First-principles data

According to r2SCAN+rVV10, Rb2NaInI4 [P2/m, no. 10] has a band centre from the valence band top (filled shells, I 5p) of -1.88 eV. At the r2SCAN+rVV10 level, KTlTeCl6 [P-31c, no. 163] shows a band centre from the valence band top (filled shells, Te 5s) of -10.93 eV, an electrons per atom (filled shells, Te 5p) of 2.6, an electrons per atom (filled shells, Cl 3p) of 5.5 and a band centre from the valence band top (filled shells, Cl 3p) of -2.38 eV. According to r2SCAN+rVV10, TlTcHBr6 [P1, no. 1] has a band centre from the valence band top (filled shells, H 1s) of -6.17 eV, an electrons per atom (filled shells, Br 4p) of 5.3 and a band centre from the valence band top (filled shells, Br 4p) of -2.08 eV. According to r2SCAN+rVV10, RbTl2CdBr5 [I4/mcm, no. 140] has a band centre from the valence band top (filled shells, Cd 4d) of -7.91 eV, an electrons per atom (filled shells, Br 4p) of 5.5 and a band centre from the valence band top (filled shells, Br 4p) of -1.77 eV. At the r2SCAN level, Sr2CuPuS5 [Cmc21] shows a band centre from the valence band top (filled shells, S 3p) of -2.19 eV. According to r2SCAN+rVV10, KLi2CeSb2 [P-3m1, no. 164] has a band centre from the valence band top (filled shells, Sb 5s) of -8.52 eV, an electrons per atom (filled shells, Sb 5p) of 4.3 and a band centre from the valence band top (filled shells, Sb 5p) of -1.64 eV. According to r2SCAN+rVV10, Ca2ScGaTe5 [Cmc2_1, no. 36] has a band centre from the valence band top (filled shells, Te 5s) of -10.72 eV, an electrons per atom (filled shells, Te 5p) of 4.8 and a band centre from the valence band top (filled shells, Te 5p) of -2.21 eV. At the r2SCAN+rVV10 level, Ba2SiTe4 [Pnma, no. 62] shows a band centre from the valence band top (filled shells, Te 5p) of -1.93 eV. At the r2SCAN level, SrLaCuS3 [Pnma] shows a band centre from the valence band top (filled shells, S 3p) of -2.93 eV. At the r2SCAN+rVV10 level, Ba2GeSe5 [P2_1/c, no. 14] shows a band centre from the valence band top (filled shells, Se 4p) of -1.92 eV. At the r2SCAN level, KCrHfS4 [Pm, no. 6] shows a band centre from the valence band top (filled shells, S 3p) of -2.53 eV. At the r2SCAN+rVV10 level, BiCuS2 [R-3m, no. 166] shows a band centre from the valence band top (filled shells, S 3p) of -2.91 eV. According to r2SCAN+rVV10, Tl2CuHgCl5 [Cmc2_1, no. 36] has a band centre from the valence band top (filled shells, Hg 5d) of -7.24 eV, an electrons per atom (filled shells, Cl 3p) of 5.5 and a band centre from the valence band top (filled shells, Cl 3p) of -3.91 eV. At the r2SCAN+rVV10 level, CsAg2TiCl8 [P-1, no. 2] shows a band centre from the valence band top (filled shells, Cl 3p) of -2.71 eV. According to r2SCAN+rVV10, iron thiogallate [P-3m1, no. 164] has a band centre from the valence band top (filled shells, S 3p) of -4.27 eV. According to r2SCAN+rVV10, CsLiTlSb [R3m, no. 160] has a band centre from the valence band top (filled shells, Sb 5s) of -8.61 eV, an electrons per atom (filled shells, Sb 5p) of 4.1 and a band centre from the valence band top (filled shells, Sb 5p) of -1.64 eV. At the r2SCAN+U level, K2PuCl5 [Pnma, no. 62] shows a band centre from the valence band top (filled shells, Cl 3p) of -2.52 eV. According to r2SCAN+rVV10, SrLuCuTeSe2 [Cmcm, no. 63] has a band centre from the valence band top (filled shells, Te 5s) of -11.47 eV, an electrons per atom (filled shells, Te 5p) of 4.9, a band centre from the valence band top (filled shells, Te 5p) of -2.98 eV, an electrons per atom (filled shells, Se 4p) of 4.9 and a band centre from the valence band top (filled shells, Se 4p) of -3.10 eV. At the r2SCAN+rVV10 level, cubic potassium hexabromotellurate shows a band centre from the valence band top (filled shells, Br 4p) of -1.85 eV. According to r2SCAN+rVV10, LiTl2RuCl6 [P-3m1, no. 164] has a band centre from the valence band top (filled shells, Cl 3p) of -3.32 eV. According to r2SCAN+rVV10, ordered NbTe0.5S1.5 [Pm, no. 6] has a band centre from the valence band top (filled shells, S 3p) of -3.21 eV. At the r2SCAN+rVV10 level, Na3Ca2PaTe6 [C2/m, no. 12] shows a band centre from the valence band top (filled shells, Te 5p) of -1.25 eV. At the r2SCAN+U level, Ag3PuBr7 [Cm, no. 8] shows a band centre from the valence band top (filled shells, Br 4p) of -2.27 eV. At the r2SCAN+rVV10 level, KEuHgBi [F-43m] shows a band centre from the valence band top (filled shells, Hg 5d) of -7.60 eV, an electrons per atom (filled shells, Bi 6s) of 1.7, a band centre from the valence band top (filled shells, Bi 6s) of -10.31 eV, an electrons per atom (filled shells, Bi 6p) of 4.1 and a band centre from the valence band top (filled shells, Bi 6p) of -1.58 eV. According to r2SCAN, La3AuGeS7 [P6_3, no. 173] has a band centre from the valence band top (filled shells, Ge 4s) of -10.03 eV, an electrons per atom (filled shells, Ge 4p) of 2.2, an electrons per atom (filled shells, S 3p) of 4.7 and a band centre from the valence band top (filled shells, S 3p) of -2.30 eV. According to r2SCAN+rVV10, ordered GeI0.5Br1.5 [C2/m, no. 12] has a band centre from the valence band top (filled shells, Br 4p) of -2.47 eV. At the r2SCAN+U+rVV10 level, CaPbMnBr6 [P-31c, no. 163] shows a band centre from the valence band top (filled shells, Br 4p) of -1.76 eV. At the r2SCAN+rVV10 level, indium(III) telluride [Cm, no. 8] shows a band centre from the valence band top (filled shells, Te 5p) of -2.24 eV. At the r2SCAN+rVV10 level, K6AlBi3 [P21/m] shows a band centre from the valence band top (filled shells, Bi 6p) of -1.15 eV. At the r2SCAN+rVV10 level, CsRb2BP2 [C2/c, no. 15] shows a band centre from the valence band top (filled shells, P 3p) of -1.46 eV. At the r2SCAN level, AgCu2PS4 [Pmn2_1, no. 31] shows a band centre from the valence band top (filled shells, S 3p) of -4.30 eV. According to r2SCAN+rVV10, C4H6NiS6 [P2_1/c, no. 14] has a band centre from the valence band top (filled shells, S 3p) of -4.20 eV.